a free-standing (110) film of 8 cation layers cut from polar orthorhombic (Pca21) HfO2, polar axis c, with 1 × (O replaced by 2 F) on each face per 36 Å² cell by r2SCAN+rVV10 (remark: not checked against measurements) => γ$_{surf}$ (mean of both faces, relative to the crystal and free HF and H2O at 0 K) 0.62 J m-2, ΔE vs. bulk m-phase (P21/c) and free HF and H$_2$O at 0 K 222.2 meV per cation, total energy of the corresponding bulk phase relative to the bulk m-phase (P21/c) 44.8 meV per cation, surface reaction energy for HF on the bare film, per O swapped for 2 F with H$_2$O eliminated (negative if downhill) -3.303 eV, abs. face-to-face vacuum-level offset 0.00 eV, change in ionization potential relative to the bare film (from the bulk VBM, averaged over both surfaces) 2.15 eV
gaseous BS, name: boron monosulfide by PBE0-D3(BJ)//ωB97X-D3(BJ) (remark: not checked against measurements) => vertical ionisation energy (VIE) 11.28 eV, IE_ad 11.09 eV, vertical EA 2.05 eV, negative-ion vertical detachment energy 2.26 eV